Calculated properties

diamond cubic Si (Fd-3m), interstitial Os, charge 0, spin 1, about Td symmetry, nucleus: Os with 10 Si at 2.45 to 2.72 Å, part of the defect and with the most spin by DFT-HSE06 (remark: transition-metal guests' couplings missed their lab check; much of the isotropic part may be the PAW potential's error; the PAW potential made test molecules' isotropic parts too large; the orbital term is left out, and may be large; the isotropic part lacks core polarization; in a test radical the isotropic part was over 25% off the all-electron value) => principal ¹⁸⁹Os hyperfine coupling constant (smallest in magnitude) -159 MHz, intermediate-magnitude principal value of the ¹⁸⁹Os hyperfine tensor -159 MHz, largest-magnitude principal value of A(¹⁸⁹Os) -159 MHz